Computed values

We ran HSE06 on orthorhombic PbTiBa2O6 (Amm2, No. 38) and found that its calculated energy band gap is 1.69 eV.

We ran PBE on AgInCr2O8 (I-4) (remark: doubtful) and found that its calculated Eg^dir is 0.569 eV.

When orthorhombic SnZnMgO4 (Imma, No. 74) ((001) plane strained biaxially by +2.4%) is calculated with SevenNet-l3i5 (machine-learned potential), the volume per atom is 12.0 Å^3/atom.

We ran PBEsol on monoclinic MoW3O12 (Cm, No. 8) (uniaxial strain ∥ [100]: -1.2%) (remark: doubtful) and found that its electron effective mass m* is 0.36 m_0.

When trigonal Hf2Sn2S7Se (P3m1, No. 156) is calculated with LDA, the calculated energy band gap is 0.36 eV.

We ran CHGNet 0.3.0 (machine-learned potential) on a sheet of As2Te3 (+1.6% biaxial strain in its plane) and found that its lowest zone-center optical phonon frequency (negative if imaginary) is -43.02 cm⁻¹.

When SnCdSeTe (Pm) (on the lattice of SnGeSeTe) is calculated with r2SCAN+rVV10, the avg. NN distance rNN is 2.821 Å and the mean bond length between the Cd site and its 3 nearest neighbours is 2.869 Å.

We ran PBEsol on cubic AgMg (Pm-3m, No. 221) (in the unit cell of YAg) and found that its density of states N(E) averaged over approximately EF ± 0.2 eV is 0.331 states/eV per atom, its average band velocity magnitude at EF is 12.75 10⁵ m/s, its Hill-averaged shear modulus GH is 11.95 GPa, its Young's modulus E in the Hill approximation is 28.19 GPa, its elastic constant C11 is 21.50 GPa and its elastic constant C12 is 11.27 GPa.

When monoclinic NiCoRu2Si8 (Cm, No. 8) (uniaxial strain ∥ [010]: +1%) is calculated with PBE, the density of states N(E) averaged over approximately EF ± 0.4 eV is 0.311 states/eV per atom.

We ran PBEsol on monoclinic AlGa2InO6 (Cm, No. 8) and found that its calculated energy band gap is 2.32 eV.

We ran WC on rutile FeF2 and found that its magnetic moment is 0.00 Bohr magnetons per atom. In experiments on FeF2 (amorphous), the saturation moment per atom is 1.3 μB (film, approximate; saturated at high field, below 21 K, magnetization).

When W2SiC (P4/mmm) is calculated with PET-OMAD-S (machine-learned potential), the lowest zone-center optical phonon frequency (negative if imaginary) is -127.6 cm⁻¹.